Computed values

Q: What does DFT (r2SCAN) give for cadmium silicon phosphide [P-4m2, #115]?
A: The volume per atom is 21.2 Å^3/atom.

Task: estimate the SOGGA11 result for Mn2CaP2 [I4/mmm, #139] (collinear AFM, moments changing sign from one (001) plane to the next).
Answer: total magnetic moment per atom 0.00 μ_B/atom